DFT results

With PBEsol on HSE06 geometries, we obtain for the Be(Ga)–Mn(Ga) pair in wurtzite gallium(III) nitride (space group No. 186) (charge +1, spin 1, about Cs symmetry, nucleus: Ga with 4 N at 1.92 to 2.04 Å, 3.19 Å from the atom with the most spin, mean of 2 alike) a ⁶⁹Ga quadrupole coupling constant of 26.6 MHz and a Voronoi atomic spin population ρ of 0.012 electrons.

Calculations on Tc on Ga's site in β-Ga2O3 (space group C2/m) (charge +2, spin 1, on the Ga site with 6 O at a mean 2.00 Å, about C1 symmetry, nucleus: Ga with 4 O at 1.81 to 1.91 Å, 3.41 Å from the atom with the most spin) with r²SCAN on HSE06 geometries yield a ⁶⁹Ga quadrupole coupling constant of 30.6 MHz and a Voronoi atomic spin population ρ of 0.006 electrons.